Relaxed structures from a DFT study of CH2OH adsorbed on Ru(0001) precovered with 2.0 CH2CHCHCH2 per nm²

They can include metastable forms and reference structures, such as a clean host or a free molecule. Learned potentials proposed many of the starting structures, and made any amorphous part.

A slab (C9H15ORu64), relaxed in rev-vdW-DF2 with the first 32 atoms held:
89
Lattice="10.8425 0 0 -5.4212 9.3898 0 0 0 22.5" pbc="T T F"
Ru 0 1.565 6
Ru 2.711 1.565 6
Ru 5.421 1.565 6
Ru 8.132 1.565 6
Ru -1.355 3.912 6
Ru 1.355 3.912 6
Ru 4.066 3.912 6
Ru 6.777 3.912 6
Ru -2.711 6.26 6
Ru 0 6.26 6
Ru 2.711 6.26 6
Ru 5.421 6.26 6
Ru -4.066 8.607 6
Ru -1.355 8.607 6
Ru 1.355 8.607 6
Ru 4.066 8.607 6
Ru 1.355 0.783 8.138
Ru 4.066 0.783 8.138
Ru 6.777 0.783 8.138
Ru 9.487 0.783 8.138
Ru 0 3.13 8.138
Ru 2.711 3.13 8.138
Ru 5.421 3.13 8.138
Ru 8.132 3.13 8.138
Ru -1.355 5.477 8.138
Ru 1.355 5.477 8.138
Ru 4.066 5.477 8.138
Ru 6.777 5.477 8.138
Ru -2.711 7.825 8.138
Ru 0 7.825 8.138
Ru 2.711 7.825 8.138
Ru 5.421 7.825 8.138
Ru 8.126 1.554 10.233
Ru -0.007 6.251 10.229
Ru 0.005 1.558 10.262
Ru 2.711 1.563 10.255
Ru 5.425 1.576 10.282
Ru -1.358 3.905 10.293
Ru 1.361 3.919 10.278
Ru 4.078 3.911 10.275
Ru 6.787 3.923 10.259
Ru -2.707 6.268 10.284
Ru 2.707 6.261 10.273
Ru 5.426 6.262 10.267
Ru -4.054 8.608 10.265
Ru -1.345 8.62 10.259
Ru 1.352 8.597 10.265
Ru 4.074 8.605 10.275
Ru 4.051 0.8 12.314
Ru 6.778 0.767 12.327
Ru 9.46 0.759 12.31
Ru 0.011 3.118 12.332
Ru 2.719 3.172 12.299
Ru -1.361 5.478 12.328
Ru 1.378 5.486 12.341
Ru 4.042 5.518 12.315
Ru 6.761 5.497 12.316
Ru 2.734 7.816 12.317
Ru 5.386 7.827 12.311
Ru 1.334 0.846 12.38
Ru 8.117 3.139 12.382
Ru 5.376 3.156 12.443
Ru 0.002 7.832 12.388
Ru -2.759 7.85 12.442
C 7.943 1.768 14.149
C -0.196 6.424 14.138
H 7.088 1.039 14.319
H -1.062 5.7 14.302
C 0.981 1.364 14.418
O 0.331 2.702 14.529
C 7.656 3.152 14.483
C 6.284 3.657 14.495
C -0.474 7.808 14.485
C -1.841 8.328 14.489
H 8.86 1.34 14.591
C 5.102 2.855 14.593
H 1.052 3.363 14.629
H 0.719 5.989 14.585
C -3.033 7.54 14.585
H 3.501 0 14.763
H 6.182 4.719 14.761
H 0.265 0.676 14.894
H 5.202 1.811 14.908
H -2.94 6.494 14.896
H 1.902 1.394 15.024
H 4.203 3.348 14.971
H 8.409 3.712 15.048
H -3.932 8.029 14.967
H 0.273 8.36 15.063

A slab (C9H15ORu64), relaxed in rev-vdW-DF2 with the first 32 atoms held:
89
Lattice="10.8425 0 0 -5.4212 9.3898 0 0 0 22.5" pbc="T T F"
Ru 0 1.565 6
Ru 2.711 1.565 6
Ru 5.421 1.565 6
Ru 8.132 1.565 6
Ru -1.355 3.912 6
Ru 1.355 3.912 6
Ru 4.066 3.912 6
Ru 6.777 3.912 6
Ru -2.711 6.26 6
Ru 0 6.26 6
Ru 2.711 6.26 6
Ru 5.421 6.26 6
Ru -4.066 8.607 6
Ru -1.355 8.607 6
Ru 1.355 8.607 6
Ru 4.066 8.607 6
Ru 1.355 0.783 8.138
Ru 4.066 0.783 8.138
Ru 6.777 0.783 8.138
Ru 9.487 0.783 8.138
Ru 0 3.13 8.138
Ru 2.711 3.13 8.138
Ru 5.421 3.13 8.138
Ru 8.132 3.13 8.138
Ru -1.355 5.477 8.138
Ru 1.355 5.477 8.138
Ru 4.066 5.477 8.138
Ru 6.777 5.477 8.138
Ru -2.711 7.825 8.138
Ru 0 7.825 8.138
Ru 2.711 7.825 8.138
Ru 5.421 7.825 8.138
Ru 0.017 6.258 10.248
Ru 0.014 1.558 10.275
Ru 2.725 1.563 10.274
Ru 5.427 1.559 10.282
Ru 8.132 1.557 10.268
Ru -1.341 3.917 10.251
Ru 1.363 3.918 10.283
Ru 4.062 3.91 10.26
Ru 6.786 3.919 10.272
Ru 5.424 6.247 10.273
Ru -2.705 6.257 10.276
Ru 2.718 6.262 10.281
Ru -4.048 8.601 10.264
Ru -1.351 8.602 10.277
Ru 1.365 8.61 10.263
Ru 4.069 8.595 10.256
Ru 1.362 0.75 12.324
Ru 6.782 0.754 12.327
Ru 0.028 3.138 12.33
Ru 2.678 3.135 12.337
Ru 8.168 3.146 12.322
Ru 1.361 5.471 12.317
Ru 4.065 5.469 12.344
Ru 6.76 5.517 12.332
Ru -2.688 7.79 12.325
Ru -0.024 7.783 12.31
Ru 5.468 7.83 12.339
Ru 4.062 0.749 12.395
Ru 9.504 0.767 12.355
Ru 5.46 3.136 12.384
Ru -1.356 5.45 12.402
Ru 2.688 7.795 12.409
C -1.663 4.305 14.169
C 5.28 4.52 14.196
C 5.245 9.335 14.167
C 4.065 2.308 14.327
H 8.366 3.495 14.27
H 3.095 2.879 14.385
H 4.303 5.049 14.396
H 5.367 8.234 14.39
C 2.731 9.127 14.445
C 9.366 0.529 14.469
C 5.265 3.092 14.498
O -0.439 3.557 14.541
H 0.688 0.493 14.592
C 3.99 0.893 14.571
H 0.272 4.232 14.639
H 6.112 5.09 14.646
C 2.665 7.702 14.58
H 7.226 0.305 14.652
H 3.042 0.501 14.95
H 1.717 7.289 14.935
H 4.865 0.426 15.037
H 9.34 1.493 14.982
H -1.93 5 14.985
H 3.546 7.192 14.982
H 6.095 2.653 15.061

A slab (C9H15ORu64), relaxed in rev-vdW-DF2 with the first 32 atoms held:
89
Lattice="10.8425 0 0 -5.4212 9.3898 0 0 0 22.5" pbc="T T F"
Ru 0 1.565 6
Ru 2.711 1.565 6
Ru 5.421 1.565 6
Ru 8.132 1.565 6
Ru -1.355 3.912 6
Ru 1.355 3.912 6
Ru 4.066 3.912 6
Ru 6.777 3.912 6
Ru -2.711 6.26 6
Ru 0 6.26 6
Ru 2.711 6.26 6
Ru 5.421 6.26 6
Ru -4.066 8.607 6
Ru -1.355 8.607 6
Ru 1.355 8.607 6
Ru 4.066 8.607 6
Ru 1.355 0.783 8.138
Ru 4.066 0.783 8.138
Ru 6.777 0.783 8.138
Ru 9.487 0.783 8.138
Ru 0 3.13 8.138
Ru 2.711 3.13 8.138
Ru 5.421 3.13 8.138
Ru 8.132 3.13 8.138
Ru -1.355 5.477 8.138
Ru 1.355 5.477 8.138
Ru 4.066 5.477 8.138
Ru 6.777 5.477 8.138
Ru -2.711 7.825 8.138
Ru 0 7.825 8.138
Ru 2.711 7.825 8.138
Ru 5.421 7.825 8.138
Ru 5.428 1.548 10.249
Ru 0.012 1.574 10.278
Ru 2.716 1.563 10.256
Ru 8.127 1.569 10.273
Ru -1.35 3.905 10.275
Ru 1.361 3.909 10.277
Ru 4.065 3.909 10.264
Ru 6.791 3.912 10.262
Ru -2.711 6.261 10.261
Ru 0.014 6.274 10.258
Ru 2.715 6.26 10.277
Ru 5.426 6.257 10.253
Ru -4.061 8.609 10.262
Ru -1.346 8.591 10.28
Ru 1.361 8.601 10.291
Ru 4.077 8.594 10.267
Ru 1.348 0.801 12.309
Ru 4.052 0.774 12.318
Ru 6.785 0.79 12.338
Ru 9.501 0.796 12.33
Ru 0.008 3.124 12.346
Ru 8.108 3.108 12.342
Ru 1.359 5.463 12.344
Ru 4.069 5.484 12.302
Ru 6.737 5.499 12.303
Ru 0.009 7.855 12.346
Ru 2.705 3.126 12.384
Ru 5.439 3.158 12.363
Ru -1.372 5.455 12.374
Ru -2.744 7.834 12.385
Ru 2.727 7.831 12.356
Ru 5.378 7.823 12.404
C 6.715 2.298 14.178
C -0.043 4.841 14.166
C 4.247 8.164 14.186
C 4.189 2.359 14.316
C -1.357 6.997 14.318
H 3.147 7.859 14.318
H 4.202 1.232 14.356
H 6.706 1.189 14.398
H 0.917 5.402 14.384
H -0.382 7.564 14.377
O 9.626 0.214 14.534
C 2.917 3.002 14.545
C 5.465 2.994 14.493
C -1.266 5.572 14.492
H -0.279 0.501 14.626
H 7.623 2.726 14.644
H 0.023 3.828 14.607
C -2.56 7.759 14.558
H 2.123 2.369 14.956
H 5.502 3.943 15.036
H 2.965 3.999 15.005
H -2.062 5.065 15.047
H -3.395 7.207 15.005
H 4.738 7.601 15
H -2.431 8.761 14.979

A slab (C9H15ORu64), relaxed in rev-vdW-DF2 with the first 32 atoms held:
89
Lattice="10.8425 0 0 -5.4212 9.3898 0 0 0 22.5" pbc="T T F"
Ru 0 1.565 6
Ru 2.711 1.565 6
Ru 5.421 1.565 6
Ru 8.132 1.565 6
Ru -1.355 3.912 6
Ru 1.355 3.912 6
Ru 4.066 3.912 6
Ru 6.777 3.912 6
Ru -2.711 6.26 6
Ru 0 6.26 6
Ru 2.711 6.26 6
Ru 5.421 6.26 6
Ru -4.066 8.607 6
Ru -1.355 8.607 6
Ru 1.355 8.607 6
Ru 4.066 8.607 6
Ru 1.355 0.783 8.138
Ru 4.066 0.783 8.138
Ru 6.777 0.783 8.138
Ru 9.487 0.783 8.138
Ru 0 3.13 8.138
Ru 2.711 3.13 8.138
Ru 5.421 3.13 8.138
Ru 8.132 3.13 8.138
Ru -1.355 5.477 8.138
Ru 1.355 5.477 8.138
Ru 4.066 5.477 8.138
Ru 6.777 5.477 8.138
Ru -2.711 7.825 8.138
Ru 0 7.825 8.138
Ru 2.711 7.825 8.138
Ru 5.421 7.825 8.138
Ru 8.134 1.554 10.228
Ru 6.794 3.917 10.248
Ru 0.009 1.555 10.267
Ru 2.717 1.567 10.254
Ru 5.423 1.571 10.274
Ru -1.351 3.913 10.296
Ru 1.358 3.905 10.28
Ru 4.083 3.914 10.278
Ru -2.704 6.256 10.28
Ru 0.001 6.252 10.254
Ru 2.702 6.261 10.271
Ru 5.425 6.265 10.265
Ru -4.056 8.606 10.267
Ru -1.359 8.613 10.271
Ru 1.35 8.598 10.272
Ru 4.073 8.603 10.277
Ru 4.057 0.804 12.31
Ru 6.767 0.792 12.318
Ru 9.475 0.77 12.309
Ru 0.02 3.113 12.341
Ru 2.73 3.161 12.299
Ru 1.389 5.441 12.346
Ru -1.378 5.504 12.348
Ru 4.073 5.491 12.302
Ru 6.745 5.503 12.328
Ru -2.734 7.817 12.344
Ru 5.435 7.82 12.315
Ru 1.36 0.832 12.399
Ru 8.128 3.142 12.374
Ru 5.393 3.155 12.437
Ru 2.739 7.817 12.387
Ru -0.027 7.86 12.39
C 7.977 1.745 14.133
C -1.166 6.982 14.184
H 7.098 1.052 14.315
H 1.322 5.852 14.321
C 1.358 6.988 14.281
C 1.007 1.333 14.433
H -1.168 5.864 14.377
O 0.339 2.664 14.541
C 7.746 3.137 14.479
C 6.395 3.689 14.487
C 0.095 7.647 14.501
C 2.65 7.573 14.549
H 8.89 1.285 14.555
C 5.186 2.934 14.604
H -2.062 7.433 14.647
H 1.048 3.335 14.653
H 6.338 4.765 14.724
H 0.306 0.631 14.908
H 5.245 1.893 14.939
H 3.43 6.884 14.889
H 1.936 1.371 15.024
H 4.305 3.466 14.973
H 8.524 3.675 15.028
H 2.655 8.528 15.087
H 0.08 8.568 15.092

A slab (C9H15ORu64), relaxed in rev-vdW-DF2 with the first 32 atoms held:
89
Lattice="10.8425 0 0 -5.4212 9.3898 0 0 0 22.5" pbc="T T F"
Ru 0 1.565 6
Ru 2.711 1.565 6
Ru 5.421 1.565 6
Ru 8.132 1.565 6
Ru -1.355 3.912 6
Ru 1.355 3.912 6
Ru 4.066 3.912 6
Ru 6.777 3.912 6
Ru -2.711 6.26 6
Ru 0 6.26 6
Ru 2.711 6.26 6
Ru 5.421 6.26 6
Ru -4.066 8.607 6
Ru -1.355 8.607 6
Ru 1.355 8.607 6
Ru 4.066 8.607 6
Ru 1.355 0.783 8.138
Ru 4.066 0.783 8.138
Ru 6.777 0.783 8.138
Ru 9.487 0.783 8.138
Ru 0 3.13 8.138
Ru 2.711 3.13 8.138
Ru 5.421 3.13 8.138
Ru 8.132 3.13 8.138
Ru -1.355 5.477 8.138
Ru 1.355 5.477 8.138
Ru 4.066 5.477 8.138
Ru 6.777 5.477 8.138
Ru -2.711 7.825 8.138
Ru 0 7.825 8.138
Ru 2.711 7.825 8.138
Ru 5.421 7.825 8.138
Ru 2.719 1.553 10.241
Ru 0.019 6.271 10.225
Ru 0.005 1.566 10.275
Ru 5.419 1.562 10.272
Ru 8.129 1.574 10.273
Ru -1.353 3.912 10.278
Ru 1.351 3.914 10.263
Ru 4.065 3.91 10.261
Ru 6.772 3.905 10.28
Ru -2.713 6.248 10.257
Ru 2.712 6.249 10.267
Ru 5.429 6.262 10.268
Ru -4.058 8.603 10.277
Ru -1.358 8.594 10.299
Ru 1.361 8.614 10.279
Ru 4.079 8.597 10.259
Ru 1.343 0.803 12.325
Ru 4.099 0.761 12.324
Ru 6.772 0.78 12.307
Ru 9.461 0.81 12.345
Ru -0.015 3.112 12.327
Ru 8.137 3.119 12.314
Ru 1.354 5.499 12.32
Ru 4.056 5.483 12.298
Ru 6.747 5.485 12.333
Ru 0.013 7.844 12.342
Ru 5.439 3.144 12.391
Ru 2.685 3.155 12.378
Ru -1.354 5.474 12.374
Ru -2.759 7.842 12.429
Ru 2.729 7.834 12.353
Ru 5.349 7.839 12.38
C 1.568 2.352 14.197
C -0.216 6.29 14.165
C 4.222 8.132 14.175
C 4.096 2.373 14.332
H 3.12 7.808 14.289
H 1.596 1.243 14.395
H 4.082 1.251 14.382
C -2.718 6.55 14.439
H -0.09 7.394 14.375
O 9.567 0.18 14.542
C 2.826 3.035 14.495
C -1.521 5.724 14.474
C 5.368 3 14.572
H 0.66 5.751 14.578
H 7.182 6.008 14.645
C -2.739 7.975 14.599
H 0.669 2.804 14.655
H 10.479 0.457 14.765
H 6.177 2.358 14.933
H 2.805 3.987 15.034
H 5.343 3.993 15.037
H -1.58 4.765 14.998
H 4.692 7.569 15.003
H -3.667 8.399 14.989
H -1.838 8.452 14.996
